Simulation summary

NaLiSeO4 in I-4 by TASK -> electron band mass 1.06 m₀